In<sub>2</sub>Ge<sub>2</sub>O<sub>7</sub>(010)/tetragonal GeO<sub>2</sub>(100) stack / r²SCAN+rVV10 / work of separation: 0.678 J/m² / shortest distance across: 1.82 Å / interface dipole: -0.933 eV
AlN(10-10)/YPO<sub>4</sub>(110) stack / r²SCAN+rVV10 / work of separation: 1.06 J/m² / shortest distance across: 1.86 Å / interface dipole: -0.330 eV
CsAgO(110)/AlP(110) stack / r²SCAN+rVV10 / work of separation: 0.327 J/m² / shortest distance across: 3.11 Å / interface dipole: -1.86 eV
P6/mmm SrAg5(10-10) on P63/mmc Tm(10-10) / r²SCAN+rVV10 / work of separation: 2.55 J/m² / shortest distance across: 2.76 Å / contact potential: 0.683 eV
KLaO<sub>2</sub>(10-14)/CuInS<sub>2</sub>(110) stack / r²SCAN+rVV10 / work of separation: 0.689 J/m² / shortest distance across: 2.05 Å / interface dipole: -1.72 eV
P42/ncm AuI(001) on Pm-3m BaSnO3(110), fit 3 / r²SCAN+rVV10 / work of separation: 0.302 J/m² / shortest distance across: 2.87 Å / interface dipole: -0.190 eV
W<sub>2</sub>C(111) covered by CuPd(110) / r²SCAN+rVV10 / work of separation: 3.42 J/m² / work of adhesion (at most twice the metal's surface energy): 3.42 J/m² / contact angle: 41.1 degrees / spacing: 1.69 Å
RbSmSe<sub>2</sub>(10-11)/ZnGeN<sub>2</sub>(100) stack / r²SCAN+rVV10 / work of separation: 0.743 J/m² / shortest distance across: 2.24 Å / interface dipole: -1.11 eV
MgAs<sub>4</sub>(100)/Bi<sub>2</sub>S<sub>3</sub>(100) stack / r²SCAN+rVV10 / work of separation: 0.300 J/m² / shortest distance across: 2.57 Å / interface dipole: 0.147 eV
GaSb(100)/NdOCl(001) stack / r²SCAN+rVV10 / work of separation: 0.193 J/m² / shortest distance across: 3.11 Å / interface dipole: 0.211 eV
Cs<sub>2</sub>HgO<sub>2</sub>(101)/La<sub>2</sub>GeI<sub>2</sub>(0001) stack / r²SCAN+rVV10 / work of separation: 0.190 J/m² / shortest distance across: 3.77 Å / interface dipole: -1.41 eV
NdSb(100)/AlInAs<sub>2</sub>(100) [zincblende (110)] stack / r²SCAN+rVV10 (remark: this method failed a lab check: work of separation) / work of separation: 0.610 J/m²
Pm-3m LaMg(100) on Fm-3m CaF2(111) / r²SCAN+rVV10 (remark: this method failed a lab check: work of separation) / work of separation: 0.492 J/m²
Ni<sub>3</sub>Sn<sub>4</sub>(20-1)/NbAu<sub>2</sub>(11-20) stack / r²SCAN+rVV10 / work of separation: 2.78 J/m² / shortest distance across: 2.54 Å / contact potential: -0.748 eV
HfTe<sub>5</sub>(010)/body-centered cubic W(110) stack / r²SCAN+rVV10 / work of separation: 1.56 J/m² / shortest distance across: 2.68 Å / contact potential: -0.545 eV
ZrSe<sub>3</sub>(001)/CaGe<sub>2</sub>O<sub>5</sub>(10-1) stack / r²SCAN+rVV10 / work of separation: 0.371 J/m² / shortest distance across: 2.86 Å / interface dipole: -0.0272 eV